Compound, Space group, Case, Functional, Result
monoclinic Al2Ga2Te5Se, #8, -, DFT-LDA, mixing energy relative to GaAlSe3 and GaAlTe3 in the Cmc21 structure 10.38 meV per atom; reciprocal of the direction-averaged inverse hole effective mass 0.731 m0
monoclinic Ag2CO3, -, at 5 GPa, DFT (r2SCAN), longest C–X distance (X = first-shell neighbor) 1.296 Å; (V − V_0)/V_0 -7.687 %
NiIn2, P4/mmm, -, MS1, volume 19 A^3/atom
hexagonal Al6LuY, #187, -, DFT (r2SCAN), volume 19 A^3/atom